[r²SCAN] Ti2TaAl9 [C2/m]: ΔEf = -0.42 eV atom⁻¹
[PET-OMAD-S (machine-learned potential)] LaY4GaSe4 [Cm, monoclinic]: polycrystalline shear modulus in the Voigt-Reuss-Hill approximation = 33.74 GPa, Young's modulus (Voigt–Reuss–Hill average) = 87.39 GPa, maximum phonon frequency at Γ (simulation cell) = 212.9 cm⁻¹, alloy formation enthalpy from the I4/m parent compounds La5GaSe4 and Y5GaSe4 = 12.92 meV atom⁻¹, Poisson's ratio (Hill) = 0.295, speed of sound (longitudinal, polycrystalline) = 4.402 km/s
[HSE06] Ag12Zn3Ga [P4/mmm], neutral Ag vacancy (site 3 of 5), 32-atom cell: near-Fermi-level density of states (DOS, window half-width ≈ 0.4 eV) = 0.239 states/eV per atom
[r²SCAN] BaCdCu4O6 [C2/m, monoclinic]: ΔEf = -1.11 eV atom⁻¹
[HSE06] CoNi7 [P-6m2, hexagonal], Cu at the Ni position (site 1 of 3), substitution level 1/21 (remark: doubtful: it includes the strain energy of another functional's geometry): substitution energy = -1.69 eV
[WC] stannite Cu2CdGeSe4 [I-42m], Bi substituting for Cd, 1 in 5 (remark: doubtful: the moment doesn't fit the electron count, so bands are partly filled on this k-mesh): total spin magnetic moment of the cell = 0.759 μ_B, maximum local spin moment = 0.100 μ_B
[r2SCAN+rVV10] TiNb10 [C2/m, monoclinic]: near-Fermi-level density of states (DOS, window half-width ≈ 0.4 eV) = 1.399 states/eV per atom
[SOGGA] Zr2VSi2 [P4/mbm], (100) surface, 13.3 Å film: near-Fermi-level density of states (DOS, window half-width ≈ 0.2 eV) = 0.745 states/eV per atom, spin polarization near the Fermi level = -9.21 %, maximum local spin moment = 1.662 μ_B
[HISS] CaZn11 [I41/amd, tetragonal], Hg at the Zn position (site 3 of 3), substitution level 1/22: near-Fermi-level density of states (DOS, window half-width ≈ 0.4 eV) = 0.166 states/eV per atom
[vdW-DF3-opt1] Zr2O [P312], neutral O vacancy (site 1 of 5), 36-atom cell: near-Fermi-level density of states (DOS, window half-width ≈ 0.4 eV) = 0.473 states/eV per atom
[HISS] scheelite-type scandium vanadate [I41/a, tetragonal], (0 0 1) surface, 13.2 Å thick film: E_vac − E_CBM = 4.79 eV
[r2SCAN+rVV10] Co4InO8 [F-43m, cubic]: near-Fermi-level density of states (DOS, window half-width ≈ 0.4 eV) = 0.742 states/eV per atom, spin polarization near the Fermi level = -44.06 %, maximum local spin moment = 0.181 μ_B
[HSE06] Au3InAl [P21/m, monoclinic]: calculated energy band gap = 0.00 eV
[PBEsol] Zn4SSe2Te [R3m, rhombohedral]: ΔEf = -0.60 eV atom⁻¹
[r²SCAN] Cd3Zn5Te8 [Cm, monoclinic], Cl at the Te position (site 6 of 8), substitution level 1/24 (remark: doubtful): substitution energy = 0.38 eV
[HSE06] Ag3TiF7 [R3m, rhombohedral], neutral interstitial Ar atom, 33-atom simulation cell, with respect to the elemental phases (remark: doubtful: it includes the strain energy of another functional's geometry): defect formation energy = 1.83 eV
[PBEsol+DMFT] Ca2FeO3Br [P4/nmm, tetragonal], isolated sheet, number of layers: 1 (remark: not the ground state): calculated energy band gap = 2.29 eV
[r²SCAN] Sr2Ir, film with its surfaces parallel to the (110) planes, roughly 8 Å in thickness, outermost Ir sites occupied by Pt (remark: doubtful): near-Fermi-level density of states (DOS, window half-width ≈ 0.2 eV) = 0.566 states/eV per atom
[HISS] Ba2PtCuZn6 [R-3m, rhombohedral], Cd at the Zn position, substitution level 1/18: near-Fermi-level density of states (DOS, window half-width ≈ 0.4 eV) = 0.427 states/eV per atom
[PBEsol] Ag3Al5 [Cm, monoclinic]: average volume per atom = 16.2 A^3/atom
[AM05] RhCo2 [P4/nmm], (100) surface, 6.5 Å film (remark: doubtful: it includes the strain energy of another functional's geometry): E_surf = 2.92 J m⁻²
[LDA (VWN)+SOC] Yb6O6Se2S [P-31m, trigonal]: calculated energy band gap = 0.00 eV
[HSE06] double perovskite La2NiRuO6 (remark: doubtful): calculated largest gap near EF = 1.776 eV
[r²SCAN] AgAlS2 [Pna21], (010) surface, 3.9 Å film: E_surf = 0.48 J m⁻²
[r²SCAN] TiWCu, film with its surfaces parallel to the (100) planes, thickness ≈ 8 Å, indices referred to the ordered cell, Pt substituted for the outermost Cu: near-Fermi-level density of states (DOS, window half-width ≈ 0.2 eV) = 0.707 states/eV per atom
[PET-OMAD-S (machine-learned potential)] SrYAu2Zn2 [P-3m1, trigonal], (11-20) surface, 9.1 Å thick film: E_surf = 0.98 J m⁻²
[PET-OMat-S (machine-learned potential)] Pt3Cu2In [Cmmm]: ΔEf = -0.28 eV atom⁻¹
[r²SCAN] YCo2Ge2 [P4/nmm]: average volume per atom = 15.5 A^3/atom
[r²SCAN] AlNbC2 [R-3m], (11-20) surface, 6.2 Å film: mean nearest-neighbour distance = 2.041 Å, film thickness (nucleus to nucleus) = 4.671 Å, separation of the closest pair of atoms = 2.009 Å
[optB88-vdW] SrCaIr2Si2 [P4mm], neutral Ir vacancy, 24-atom cell: near-Fermi-level density of states (DOS, window half-width ≈ 0.4 eV) = 0.518 states/eV per atom
[r2SCAN+rVV10] Ga3Al3PSb5 [Pmm2], Te substituting for Sb (site 4 of 5), 1 in 10 (remark: doubtful): substitution energy = 0.39 eV
[HISS] CuSnSbSe3 [P21/m], (001) surface, 8.7 Å film (remark: doubtful: it includes the strain energy of another functional's geometry): E_surf = 0.04 J m⁻²